Simulation summary

formula  case  functional  remark  result
added Ag atom in a-SiN:H (H content 20 at.%)  for q = -1, averaged over cells with only the lowest-energy site of each counted  r2SCAN  this method missed its lab check; the glass is a bond-switching model  shortest interatomic distance from Ag 1.84 Å
OOH on Ru(0001) + 1.9 chd/nm² precoverage  1.59 nm² cell, chd: 1,3-cyclohexadiene  optB88-vdW//rev-vdW-DF2  the same calculation in rev-vdW-DF2 missed its lab check on clean surfaces; an adsorbed state may be short-lived; a bond is so stretched that an adsorbate may be little more than its pieces; includes a transfer of charge that depends on the cell, and is probably overstated; the clean surface was searched harder than the layer; the clean surface's cell may differ in width  ΔΔE_ads vs. clean surface (positive = weaker binding) 0.12 eV
monoclinic zirconia  complex formed by a substitutional Sc impurity at the Zr site and a substitutional F impurity at the O site, charge +1, spin 1/2, on the O site with 3 Zr at a mean 2.09 Å, about C1 symmetry, nucleus: O with 3 Zr at 2.04 to 2.22 Å, 2.69 Å from the atom with the most spin  HSE06  -  p-projected spin magnetization within the atom's PAW sphere 0.058 electrons
amorphous In-Ga-Zn oxide (In:Ga:Zn = 2:1:2)  Zn atom (bonded to 5 O; 2.63 Å from the defect) at interstitial H (charge -1; as a hydroxyl; nearest metals In at 2.6 Å, Zn at 2.6 Å, Zn at 2.6 Å, In at 2.7 Å and In at 2.8 Å)  r2SCAN  not checked against measurements; a learned potential made the glass; it may ionize in a larger cell; metals trap two of the electrons, and in HSE06 such forms are almost never as stable as charge +1; without the cell's charged background, about 0.2 eV higher per unit of positive charge; with the core hole its sign may differ  Zn 1s binding energy shift in the initial-state approximation, relative to the Zn mean in the pristine film -0.12 eV; initial-state Zn 1s core-level binding energy shift relative to the same atom in the defect-free structure -0.02 eV